Computed values

pristine iridium (111) substrate, Cl atom (bonded to Si, and to Ir of the surface; one of 3 alike) of intact adsorbed SiCl4, adsorbed at a surface density of 0.98 × 10¹⁴ per cm²
functional: RPBE ΔSCF on r2SCAN+rVV10 geometries
remark: its lab check passed, but had no case like this; at best metastable, as a reacted form is lower
core-level Cl 2p3/2 binding energy (from the Fermi level, calibrated to one measured line): 198.38 eV